Calculated properties

At the rev-vdW-DF2 level, Si2Cl6 adsorbed on Si-terminated tetragonal MoSi2(112) precovered with 3.2 PF3 per nm² (1.24 nm² cell) (remark: an adsorbed state may be short-lived) shows an adsorbate net charge from Bader charge analysis of 0.00 e, a change in work function due to adsorption of -0.12 eV and a highest unscaled harmonic adsorbate frequency ω_max of 589 cm⁻¹.
According to r²SCAN+rVV10, (2,4-dimethylpentadienyl)(ethylcyclopentadienyl)ruthenium adsorbed on bare α-MoO3(010) (molecular adsorbate, areal density 0.77 nm⁻²) (remark: the gap nearly closes, so it's sensitive to the cell and method) has a Q_Bader(adsorbate), net of 0.73 e, a vacuum-level change caused by the adsorbate of -2.32 eV and an absolute Hirshfeld spin moment of the adsorbate of 0.74 Bohr magnetons.
At the rev-vdW-DF2 level, MoO2F2 adsorbed on Mo(110) with a precoverage of 10.7 CO nm⁻² (1.12 nm² surface supercell) shows an adsorbate net charge from Bader charge analysis of -1.16 e, a change in work function due to adsorption of 0.12 eV and a highest unscaled harmonic adsorbate frequency ω_max of 673 cm⁻¹.
At the rev-vdW-DF2 level, SiH2I(ads) on Mo3Si(110) (Si-term., 3.0 CO/nm² preadsorbed) (1.35 nm² surface supercell) (remark: an adsorbed state may be short-lived) shows an adsorbate net charge from Bader charge analysis of -0.34 e, a change in work function due to adsorption of 0.00 eV and a highest unscaled harmonic adsorbate frequency ω_max of 2109 cm⁻¹.
According to rev-vdW-DF2, HF on F-precovered Ru(0001) (11.8 F/nm²) (1.02 nm² surface supercell) (remark: an adsorbed state may be short-lived) has an adsorbate net charge from Bader charge analysis of 0.07 e, a change in work function due to adsorption of 0.12 eV and a highest unscaled harmonic adsorbate frequency ω_max of 1724 cm⁻¹.
According to r²SCAN+rVV10, SiMe3(NMe2) adsorbed on InP(100)-(2×2), ending in P dimers with one H each (molecular adsorbate, areal density 0.72 nm⁻²) has a Q_Bader(adsorbate), net of 0.01 e and a vacuum-level change caused by the adsorbate of -0.37 eV.
At the rev-vdW-DF2 level, SiI adsorbed on Ni/Si-terminated NiSi(111) precovered with 13.0 O per nm² (1.16 nm² cell) (remark: the surface itself rearranges; the layer rearranges into a lower form than its reference; an adsorbed state may be short-lived; the layer has a lower arrangement that the search missed; may include a further rebuilding of the surface) shows an adsorbate net charge from Bader charge analysis of 0.46 e, a change in work function due to adsorption of 0.00 eV and a highest unscaled harmonic adsorbate frequency ω_max of 407 cm⁻¹.
According to r²SCAN+rVV10, NiCp2 adsorbed on bare RuAl(110) (molecular adsorbate, areal density 1.00 nm⁻²) (remark: partly dissociated, with a bond stretched by over 18%) has a Q_Bader(adsorbate), net of -1.60 e.
At the rev-vdW-DF2 level, SiH2CH3 adsorbed on the Si-terminated C54-TiSi2(111) surface precovered with 8.8 Si atoms/nm² (1.36 nm² surface supercell) shows an adsorbate net charge from Bader charge analysis of 0.29 e, a change in work function due to adsorption of -0.33 eV and a highest unscaled harmonic adsorbate frequency ω_max of 3021 cm⁻¹.
According to r²SCAN+rVV10, CF2 on a GaN(10-10) slab terminated by one NH2 per top Ga atom and one H per top N atom (molecular adsorbate, areal density 1.01 nm⁻²) (remark: at best metastable, as a reacted form is lower in r2SCAN+rVV10) has a Q_Bader(adsorbate), net of -0.32 e and a vacuum-level change caused by the adsorbate of 0.61 eV.
According to rev-vdW-DF2, CH3 on I-precovered (7.3 nm⁻²) Al-terminated γ-TiAl(110) (1.37 nm² surface supercell) (remark: the surface itself rearranges; the layer rearranges into a lower form than its reference; the layer has a lower arrangement that the search missed; the search may have missed a lower arrangement of the layer; may include a further rebuilding of the surface) has an adsorbate net charge from Bader charge analysis of -0.98 e, a change in work function due to adsorption of 0.00 eV and a highest unscaled harmonic adsorbate frequency ω_max of 2892 cm⁻¹.
At the rev-vdW-DF2 level, hydrogen atom adsorbed on Al/Ir-terminated IrAl (110) at a PF3 precoverage of 2.9 per nm² (1.02 nm² surface supercell) shows an adsorbate net charge from Bader charge analysis of -0.13 e, a change in work function due to adsorption of 0.02 eV and a highest unscaled harmonic adsorbate frequency ω_max of 2027 cm⁻¹.
At the rev-vdW-DF2 level, Ir(MeCp)(cod) adsorbed on Ir(111) precovered with 3.7 N per nm² (1.61 nm² cell, cod: 1,5-cyclooctadiene) shows an adsorbate net charge from Bader charge analysis of 0.44 e, a change in work function due to adsorption of -1.63 eV and a highest unscaled harmonic adsorbate frequency ω_max of 3136 cm⁻¹.
At the rev-vdW-DF2 level, adsorbed CHCH(CH)O on Rh(100) shows an adsorbate net charge from Bader charge analysis of -0.75 e, a Δφ on adsorption at 1.16 nm² per adsorbate of -0.40 eV and a highest unscaled harmonic adsorbate frequency ω_max of 2997 cm⁻¹.
At the rev-vdW-DF2 level, SiCl4 adsorbed on Ru/Si-terminated CsCl-type RuSi(110) precovered with 14.4 Si per nm² (0.97 nm² surface supercell) shows an adsorbate net charge from Bader charge analysis of -0.04 e, a change in work function due to adsorption of -0.05 eV and a highest unscaled harmonic adsorbate frequency ω_max of 593 cm⁻¹.
According to rev-vdW-DF2, SiH3N(CH3)2(ads) on NbSi2(10-12) (Si-term., 3.9 CH3O/nm² preadsorbed) (1.53 nm² surface supercell) (remark: an adsorbed state may be short-lived) has an adsorbate net charge from Bader charge analysis of -0.70 e, a change in work function due to adsorption of 0.23 eV and a highest unscaled harmonic adsorbate frequency ω_max of 3042 cm⁻¹.